Simulation summary

Al0.7Mg0.3O1.35/GaSb interface
functional: r²SCAN
remark: a learned potential made the glass; this method failed its lab check
volumetric mass density of the gate dielectric: 2.900 g/cm³
gate dielectric optical permittivity ε_opt: 2.679

Ti0.9Sn0.1O2/GaN interface
functional: r²SCAN
remark: a learned potential made the glass
volumetric mass density of the gate dielectric: 3.567 g/cm³
gate dielectric optical permittivity ε_opt: 4.517

Ti0.9Sn0.1O2/3C-SiC interface
functional: r²SCAN
remark: a learned potential made the glass; this method failed its lab check
volumetric mass density of the gate dielectric: 3.567 g/cm³
gate dielectric optical permittivity ε_opt: 4.517

Ba0.9Hf0.1O1.1/Ge interface
functional: r²SCAN
remark: a learned potential made the glass; this method failed its lab check
volumetric mass density of the gate dielectric: 5.414 g/cm³
gate dielectric optical permittivity ε_opt: 3.586